Simulation summary

## pyrrole adsorbed on amorphous SiO2 with 4.1 F per nm², coverage 0.69 per nm², intact
rev-vdW-DF2//r2SCAN+rVV10 results
remark: not checked against measurements; one small patch, and a learned potential made the glass; the surface is metastable, as it has a lower form
adsorbate binding energy E$_{b}$ (more negative = stronger binding): -0.43 eV